First-principles data

| Formula | Space group | System | Theory | Remark | Distance from the Ti atom to its nearest neighbour, O (charge -2) [Å] | Displacement of the Ti atom from the lattice site (charge -2) [Å] |
|---|---|---|---|---|---|---|
| LiNbO3-type LiTaO$_3$ | - | Ti$_\text{Ta}$ defect | DD-RSH-CAM | this charge state isn't settled | 1.94 | 0.06 |
| Hf1 O4 Zr1 | No. 4 | Ti$_\text{Zr}$ defect, atomically ordered alloy | HSE06 | - | 2.15 | 0.07 |